Simulation summary

ZnMg5Te6 [#157] by DFT-PBEsol => mean atomic volume 32.5 Å3/atom
ZrSn2S5Se [P3m1], +1.6% biaxial strain in the (0001) plane by PET-OMat-S+D3(BJ) (machine-learned potential) (remark: without LO-TO splitting) => maximum zone-center phonon frequency (no LO-TO splitting) 338 1/cm
Rh9CrTa2 [#164] by DFT-PBEsol => E_form -0.42 eV/atom
LiNa3Cs4Se4 [#121] by DFT (LDA) => mean atomic volume 29.9 Å3/atom
NbTiSi [#107] by DFT (LDA) => electronic density of states near the Fermi level (within about 0.2 eV) 0.891 states/eV per atom, Fermi-surface average of vF 2.774 10⁵ m/s
SrZn2Pd3 [P6/mmm] by DFT (r2SCAN) => electronic density of states near the Fermi level (within about 0.4 eV) 0.301 states/eV per atom, highest Gamma-point phonon wavenumber of the calculated cell 244.4 1/cm
Ba3Sb2O8 [R-3m], +1.2% biaxial strain in the (0001) plane by DFT-PBEsol => E_strained − E_unstrained 1.486 meV atom⁻¹, average in-plane stress (σxx + σyy)/2 (tensile > 0) 1.131 GPa
KNaIn2Si2 [P4mm] by PET-OMat-S (machine-learned potential) => E_form 0.04 eV/atom